Calculated properties

- TiTaRuAl (space group Pmmm, #47): rMS-RPBEl DOS near EF (about ±0.2 eV) 0.774 states/eV per atom, mean magnitude of the group velocity on the Fermi surface 3.925 10⁵ m/s